Simulation summary

compound & case & theory & remark & per-cell infrared absorption intensity summed over x and y in the surface plane [km/mol] \\
\hline
low-cristobalite SiO2(101) (single-silanol coverage: 4.9 nm⁻²) & band of the Hf-O stretch of O bonded to C and Hf (mixed with the O-C stretch of CH3 bonded to O; 2 modes per cell) at the reacting site before the step O-Hf(OMe)3* + H2S → O-Hf(OMe)2(SH)* + MeOH (earlier: Hf(OMe)4 monomer binds at O-H and loses OMe as MeOH), 1.6 nm² supercell & DFT-PBEsol & not checked against measurements; less sure, as it couples to atoms that were held; rough, from few k-points & 84 \\